First-principles data

## α-quartz silicon(IV) oxide [P3₂21, No. 154], pair made of Mg on the Si site and N on the O site, charge 0, spin 1/2, about C1 symmetry, nucleus: N with 1 O at 1.34 Å, 1 Si at 1.79 Å and 1 Mg at 2.10 Å, part of the defect and with the most spin
hybrid DFT (HSE06) results
local p-channel spin population (PAW-sphere projection): 0.478 electrons